DFT results

| Compound | System | Theory | Remark | log10 of the forward rate coefficient in s⁻¹ at 200 °C | log10 of the forward rate coefficient in s⁻¹ at 300 °C | log10 of the forward rate coefficient in s⁻¹ at 400 °C |
|---|---|---|---|---|---|---|
| CH₃CH(CH₃)OH* dissociating to CH₃C(CH₃)OH* + H* on Rh(111) at 2.5 Me-amd/nm² | 1.57 nm² cell, Me-amd: N,N'-dimethylacetamidinate | harmonic transition-state theory on optB88-vdW//rev-vdW-DF2 | the same calculation in rev-vdW-DF2 missed its lab check on clean surfaces' barriers; may be too fast, as any rise to the separated fragments isn't counted | 1.5 | 3.4 | 4.8 |